DFT results

RPBE at r2SCAN's lattice predicts that a vacancy–hydrogen defect pair (v_B–H_i) in cubic BAs (space group F-43m, cubic) (charge state -2, approximately C_3v symmetry) (remark: the structure may be metastable in r2SCAN; may depend on the cell's size and k-points) has a H–As bond length at the defect of 1.532 Å.